Simulation summary

Within r2SCAN, Tl dissolved interstitially in amorphous silicon nitride SiN:H with 20% H (defect charge +2, energetically preferred site of each cell, arithmetic mean over cells) (remark: this method missed its lab check; the glass is a bond-switching model; charge or spin leaves the guest in some cells; the guest binds to a flaw of the glass in some cells) is found to have a minimum interatomic distance to Tl of 2.77 Å.